{"compound": "As3OSr3Ta", "space_group": "Pnma", "method": "r2SCAN+rVV10", "electron density of states mass [m_e]": 1.7, "effective density of conduction states at 300 K [per cm³]": 5.6e+19, "distance to the next conduction band [eV]": 0.00, "hole mass [m_e]": 1.0, "hole density of states mass [m_e]": 1.6, "effective density of valence states at 300 K [per cm³]": 5.1e+19}
{"compound": "RbAg2PS4", "space_group": "I-42m", "method": "r2SCAN+rVV10", "electron density of states mass [m_e]": 0.26, "effective density of conduction states at 300 K [per cm³]": 3.4e+18, "distance to the next conduction band [eV]": 1.95, "hole mass [m_e]": 0.60, "hole density of states mass [m_e]": 0.58, "effective density of valence states at 300 K [per cm³]": 1.1e+19}